Computed values

compound  symmetry  functional  volume [Å³ per atom]
Y6As2P3Te  C2/m  DFT-r2SCAN  24.5
Ag3Ba4Pd  No. 25  DFT-r2SCAN  34.8